compound, case, method, remark, reverse activation barrier from the separately adsorbed products [eV]
conversion of adsorbed HCHO to adsorbed HCO plus adsorbed hydrogen on Ru(0001) covered beforehand by 0.6 p-cymene per nm², "1.59 nm² cell, cymene: p-cymene", r2SCAN+rVV10//rev-vdW-DF2, the same calculation in rev-vdW-DF2 missed its lab check on clean surfaces' barriers; an adsorbed state may be short-lived, 0.41
the reaction SiH3Cl* → SiH3* + Cl* on Co/Si-terminated CoSi(100) precovered with 8.5 Cl per nm², 1.17 nm² cell, rev-vdW-DF2, "this method missed its lab check on clean surfaces' barriers; the surface itself rearranges; the layer rearranges into a higher form than its reference, and a lower one may exist; the saddle has no imaginary mode on a rigid slab", 1.93